formula & space group & system & method & E_form [eV per atom] & lab value \\
\hline
tetragonal germanium disulfide & P42/nmc & nonmagnetic calculation & r2SCAN+rVV10 & -0.37 & GeS2 (phase not stated): formation enthalpy = -125.4 kJ/mol (298 K) \\
NaBaZrSbO6 & R-3 & - & r2SCAN & -2.69 & - \\
monoclinic GaNi16Si31H & Cm & nonmagnetic calculation & r2SCAN & -0.31 & - \\
orthorhombic Sn5Pt8Th10 & Fmm2 & - & r2SCAN & -1.03 & - \\
monoclinic GaBeCdLiO4 & Pc & - & r2SCAN & -2.11 & - \\
tetragonal Pt5CrSi & P4/mmm & - & r2SCAN & -0.52 & - \\
orthorhombic Ga2Cd3S6 & Fdd2 & - & r2SCAN & -0.80 & - \\
hexagonal SnZrNi2 & P63/mmc & - & r2SCAN & -0.53 & - \\
orthorhombic RhMnGe & Ima2 & - & r2SCAN & -0.53 & - \\
hexagonal SnZnMg14 & P-6m2 & - & r2SCAN & -0.02 & - \\
tetragonal AlGaMg4LiNaTe8 & P-42m & - & r2SCAN+rVV10 & -0.88 & - \\
La2ReH6 & Fm-3m & - & r2SCAN & -0.56 & - \\
cubic Ta4Ir4Sr4Ba3KO24 & P-43m & - & r2SCAN & -2.60 & - \\
mixed-valence perovskite AuCsI3 & - & - & r2SCAN+rVV10 & -0.82 & - \\
MgNi2(BO3)2 & Pnnm & - & r2SCAN+U & -2.24 & - \\
Ta8CuSe2 & P-4m2 & - & r2SCAN & -0.14 & - \\
tetragonal Cu4LaCa4O8Cl2 & I4/mmm & - & r2SCAN+rVV10 & -2.27 & - \\
Ruddlesden-Popper ZrSr2O4 & - & - & r2SCAN & -3.38 & - \\
monoclinic PtPd2Mo9 & C2/m & - & PBEsol & -0.01 & - \\
NaTa6Ni30Cu6Te6 & Cmmm & - & r2SCAN+rVV10 & -0.24 & - \\
trigonal MgB36N36 & P-3m1 & - & r2SCAN+rVV10 & -1.35 & - \\
hexagonal Ga3CuLa2 & P6/mmm & - & r2SCAN & -0.64 & - \\
cubic thallium hexafluorosilicate & Fm-3m & - & r2SCAN & -2.87 & - \\
tetragonal Ca15KSb8 & P4mm & - & r2SCAN+rVV10 & -1.02 & - \\
tetragonal Zr4KGe4Sb2Te2 & I4/mmm & - & r2SCAN+rVV10 & -0.84 & - \\
CsCuS & Cmcm & - & rev-vdW-DF2 & -0.79 & - \\
Ba3RuO5 & P4/mmm & - & r2SCAN & -2.40 & - \\
monoclinic AlBaGeN3 & P21 & - & HSE06 & -0.85 & - \\
orthorhombic Ga2W2VB4 & Immm & - & r2SCAN & -0.33 & - \\
trigonal AlNi2Se4 & P-3m1 & - & r2SCAN+rVV10 & -0.54 & - \\
monoclinic V2HfBaO8 & C2/m & - & r2SCAN & -3.12 & - \\
MgAl2ZrN4 & R-3m & - & r2SCAN & -1.44 & - \\